Calculated properties

formula, space group, case, functional, remark, "effective Ea of diffusion by the divacancy mechanism at 300 °C, c direction, sum of formation and migration energies [eV]"
palladium silicide, No. 189, 0.2 at.% Si-rich, PBEsol + dilute-defect thermodynamics, "the same calculation in r2SCAN missed its lab check on diffusion in compounds; a lower path may exist; may depend on the cell's size; the crystal distorts easily, so it may depend on the cell", 3.64
pentamolybdenum trisilicide, No. 140, 0.2 at.% Si-rich, r2SCAN + dilute-defect thermodynamics, this method missed its lab check on diffusion in compounds; a lower path may exist, 5.09